{"formula": "amorphous SiO2 with 4.1 OH/nm²", "case": "band of the antisymmetric C-H stretch of CH2 bonded to two C (mixed with the antisymmetric C-H stretch of CH2 bonded to C and Si; one mode per cell) at the reacting site after the step O-H* + Si(nPr)Cl3 → O-Si(nPr)Cl2* + HCl, 1.5 nm² cell", "xc": "r2SCAN+rVV10", "remark": "such values missed their lab check in r2SCAN+rVV10; one small patch, and a learned potential made the glass; the product may have lower forms", "harmonic frequency ω [cm-1]": 3035, "anharmonic frequency (Morse estimate) [cm-1]": 2904, "harmonic wavenumber with deuterium substituted for hydrogen [cm-1]": 2249}
{"formula": "diamond cubic silicon", "sg": "Fd-3m, No. 227", "case": "substitutional aluminum dopant adjacent to the oxygen interstitial (Al(Si)–O(i)), charge +1, C2v symmetry, local vibrational mode: the highest of 3, shared by the defect's O and Al", "xc": "RPBE at r2SCAN's lattice", "harmonic frequency calculated in the 64-atom host supercell with one k-point [cm-1]": 622}